First-principles data

## Mg2Zr2CuAgAu2 (space group #115)
r²SCAN results
V/N: 18.1 Å³ per atom

## Y2Ni2Sb (yttrium nickel antimonide) (space group #127)
r²SCAN results
V/N: 19.8 Å³ per atom

## ScInSnI6 (scandium indium tin iodide) (space group #149)
r²SCAN+rVV10 results
V/N: 41.6 Å³ per atom

## Zr4TiCo (space group P4/mcc)
r²SCAN results
V/N: 20.1 Å³ per atom